First-principles data

Within transition-state theory on HSE06-D3(BJ)//r²SCAN+rVV10 with a ωB97M-V cluster correction, the reaction O-H* + O-B(OEt)2* → (O)2B(OEt)* + EtOH (later ligand exchange; following O-H* + B(OEt)3 → O-B(OEt)2* + EtOH; the grafted B is bonded to one O of the surface) on amorphous SiO2 with 4.1 OH per nm² (1.45 nm² cell) (remark: r2SCAN+rVV10 missed its lab check on barriers; one patch of a glass that a learned potential made) is found to have a log₁₀[k(100 °C)/s⁻¹] for the barrier-crossing step of -1.4, a log₁₀[k(200 °C)/s⁻¹] for the barrier-crossing step of 1.2, a log₁₀[k(300 °C)/s⁻¹] for the barrier-crossing step of 2.9 and a log₁₀[k(400 °C)/s⁻¹] for the barrier-crossing step of 4.2. Within transition-state theory on RPBE//r²SCAN+rVV10, the reaction Si2H5* + H* → SiH2* + SiH4(g) (elimination from an adsorbed fragment; the group's SiH3 leaves with the other site's H, and its Si atom bonds to that site) at neighbouring atoms of two dimers in one row (Ge-Si2H5 and Ge-H) on otherwise H-covered Ge(001)-2×1 (2.56 nm² cell) (remark: not checked against measurements; a lower path may exist) is found to have a lg(k/s⁻¹) at 300 °C of -6.5, a lg(k/s⁻¹) at 400 °C of -3.4 and a lg(k/s⁻¹) at 500 °C of -1.2. Within transition-state theory on RPBE//r²SCAN+rVV10, the etch step (*Ge)(*Si)(*SiH)GeF + HF(g) + H2O(g) → (*Ge)(*Si)GeF2 + *SiH2 + H2O(g) (HF breaking the Ge-Si dimer bond, with H2O as the proton's relay) on Si0.5Ge0.5(100)-2×1 with one H saturating the dangling bond of each dimer atom (at the Ge that starts bonded to F at 1.77, Si at 2.40, Si at 2.46 and Ge at 2.44 Å, whose 2.46 Å bond breaks, 1.22 nm² cell) (remark: r2SCAN+rVV10 missed its lab check on barriers; one random arrangement of the alloy) is found to have a log10 of the elementary-step rate constant in s⁻¹ from the adsorbed state at T = 25 °C of -16.0, a log10 of the elementary-step rate constant in s⁻¹ from the adsorbed state at T = 250 °C of -4.0 and a log10 of the elementary-step rate constant in s⁻¹ from the adsorbed state at T = 600 °C of 2.4.